DFT results

1. monoclinic Sc<sub>2</sub>RuSi<sub>2</sub> [C2/m, No. 12]: r2SCAN root mean square displacement (RMSD) of Sc along the crystallographic a axis at 298 K 0.078 Å, Sc rms displacement from equilibrium along b, ⟨u_b²⟩^(1/2), at 298 K 0.079 Å, rms thermal displacement of Sc atoms parallel to c at 298 K 0.074 Å, root mean square displacement (RMSD) of Ru along the crystallographic a axis at 298 K 0.066 Å, Ru rms displacement from equilibrium along b, ⟨u_b²⟩^(1/2), at 298 K 0.059 Å, rms thermal displacement of Ru atoms parallel to c at 298 K 0.064 Å
2. orthorhombic V<sub>3</sub>CP [Cmcm, No. 63]: r2SCAN root mean square displacement (RMSD) of V along the crystallographic a axis at 298 K 0.059 Å, V rms displacement from equilibrium along b, ⟨u_b²⟩^(1/2), at 298 K 0.067 Å, rms thermal displacement of V atoms parallel to c at 298 K 0.058 Å, root mean square displacement (RMSD) of C along the crystallographic a axis at 298 K 0.062 Å, C rms displacement from equilibrium along b, ⟨u_b²⟩^(1/2), at 298 K 0.062 Å, rms thermal displacement of C atoms parallel to c at 298 K 0.062 Å
3. SrMn(SeO4)2 [R-3]: r²SCAN+U rms thermal displacement of O atoms parallel to c at 298 K 0.127 Å, u<sub>rms</sub> of O perpendicular to c at 298 K 0.116 Å
4. orthorhombic SrPdCd<sub>2</sub> [Cmcm, No. 63]: r2SCAN root mean square displacement (RMSD) of Sr along the crystallographic a axis at 298 K 0.117 Å, Sr rms displacement from equilibrium along b, ⟨u_b²⟩^(1/2), at 298 K 0.102 Å, rms thermal displacement of Sr atoms parallel to c at 298 K 0.128 Å, root mean square displacement (RMSD) of Pd along the crystallographic a axis at 298 K 0.110 Å, Pd rms displacement from equilibrium along b, ⟨u_b²⟩^(1/2), at 298 K 0.110 Å, rms thermal displacement of Pd atoms parallel to c at 298 K 0.122 Å
5. Sr6ScGa(BO3)6 [R-3]: r2SCAN rms thermal displacement of B atoms parallel to c at 298 K 0.071 Å, u<sub>rms</sub> of B perpendicular to c at 298 K 0.076 Å, rms thermal displacement of O atoms parallel to c at 298 K 0.081 Å, u<sub>rms</sub> of O perpendicular to c at 298 K 0.089 Å
6. tetragonal Ag<sub>2</sub>Cu<sub>2</sub>TiS<sub>4</sub> [I-42m, No. 121]: r2SCAN rms thermal displacement of S atoms parallel to c at 298 K 0.122 Å, u<sub>rms</sub> of S perpendicular to c at 298 K 0.108 Å
7. monoclinic Nd<sub>2</sub>MgRuO<sub>6</sub> [P2<sub>1</sub>/c, No. 14]: r2SCAN root mean square displacement (RMSD) of Nd along the crystallographic a axis at 298 K 0.077 Å, Nd rms displacement from equilibrium along b, ⟨u_b²⟩^(1/2), at 298 K 0.079 Å, rms thermal displacement of Nd atoms parallel to c at 298 K 0.078 Å, root mean square displacement (RMSD) of Mg along the crystallographic a axis at 298 K 0.071 Å, Mg rms displacement from equilibrium along b, ⟨u_b²⟩^(1/2), at 298 K 0.077 Å, rms thermal displacement of Mg atoms parallel to c at 298 K 0.072 Å
8. monoclinic lanthanum(III) tungstate [C2/c, No. 15]: r2SCAN root mean square displacement (RMSD) of O along the crystallographic a axis at 298 K 0.110 Å, O rms displacement from equilibrium along b, ⟨u_b²⟩^(1/2), at 298 K 0.109 Å, rms thermal displacement of O atoms parallel to c at 298 K 0.114 Å
9. tetragonal PdO [P42/mmc]: r2SCAN rms thermal displacement of Pd atoms parallel to c at 298 K 0.061 Å, u<sub>rms</sub> of Pd perpendicular to c at 298 K 0.070 Å, rms thermal displacement of O atoms parallel to c at 298 K 0.069 Å, u<sub>rms</sub> of O perpendicular to c at 298 K 0.079 Å
10. monoclinic Y<sub>2</sub>NiTiO<sub>6</sub> [P2<sub>1</sub>/c, No. 14]: r²SCAN+U root mean square displacement (RMSD) of Ti along the crystallographic a axis at 298 K 0.062 Å, Ti rms displacement from equilibrium along b, ⟨u_b²⟩^(1/2), at 298 K 0.063 Å, rms thermal displacement of Ti atoms parallel to c at 298 K 0.062 Å, root mean square displacement (RMSD) of O along the crystallographic a axis at 298 K 0.075 Å, O rms displacement from equilibrium along b, ⟨u_b²⟩^(1/2), at 298 K 0.073 Å, rms thermal displacement of O atoms parallel to c at 298 K 0.076 Å
11. monoclinic Cr<sub>2</sub>ZrS<sub>4</sub> [C2/m, No. 12]: r2SCAN root mean square displacement (RMSD) of S along the crystallographic a axis at 298 K 0.083 Å, S rms displacement from equilibrium along b, ⟨u_b²⟩^(1/2), at 298 K 0.081 Å, rms thermal displacement of S atoms parallel to c at 298 K 0.081 Å
12. rhombohedral trisilver phosphate [R3c, No. 161]: r2SCAN rms thermal displacement of Ag atoms parallel to c at 298 K 0.169 Å, u<sub>rms</sub> of Ag perpendicular to c at 298 K 0.163 Å, rms thermal displacement of P atoms parallel to c at 298 K 0.121 Å, u<sub>rms</sub> of P perpendicular to c at 298 K 0.114 Å, rms thermal displacement of O atoms parallel to c at 298 K 0.157 Å, u<sub>rms</sub> of O perpendicular to c at 298 K 0.143 Å